compound; case; method; remark; result
OH-terminated α-cristobalite SiO₂(101) bearing 4.9 single Si–OH groups per square nanometer; "C atom (in C2H5S; bonded to 3 H and C) of the adsorbed product of the step OH* + EtSH → SEt* + H2O, adsorbed at a surface density of 0.61 × 10¹⁴ per cm²"; r²SCAN on r²SCAN+rVV10 geometries; the product may have lower forms; "ground-state q_Bader(C) -0.01 e; q_Bader(C) with the core hole (hole charge included) -1.09 e; extra electrons in the adsorbate's Bader volumes with the core hole relative to the ground state (overestimate of charge transfer) 0.10"
(2×2)-O_hcp/Ru(0001) at θ_O = 0.25; "C atom (in C2H6N; bonded to 3 H and N; C-N 1.46 Å) of the adsorbed product of the step Ti(NMe2)4 → Ti(NMe2)3* + NMe2*, adsorbed at a surface density of 0.99 × 10¹⁴ per cm²"; r²SCAN on r²SCAN+rVV10 geometries; the product may have lower forms; "ground-state q_Bader(C) 0.42 e; q_Bader(C) with the core hole (hole charge included) -0.74 e; extra electrons in the adsorbate's Bader volumes with the core hole relative to the ground state (overestimate of charge transfer) 0.60"
bare Si(100), with buckled dimers (p(2×2)); "C atom (in C2F3O2; bonded to 3 F and C) of reacted CF3COOH (split into C2F3O2 (on Si) and H (on Si)), coverage 0.85 per nm²"; r²SCAN on r²SCAN+rVV10 geometries; other products may be lower; ground-state q_Bader(C) 1.86 e
bare α-Al2O3(0001); "C atom (in C4H12NSi; bonded to 2 H, N and C; one of 2 alike) of reacted SiH3(NEt2) (split into C4H12NSi (on Al and O) and H (on Al)), coverage 0.73 per nm²"; r²SCAN on r²SCAN+rVV10 geometries; other products may be lower; "ground-state q_Bader(C) 0.28 e; q_Bader(C) with the core hole (hole charge included) -0.77 e; extra electrons in the adsorbate's Bader volumes with the core hole relative to the ground state (overestimate of charge transfer) 0.12"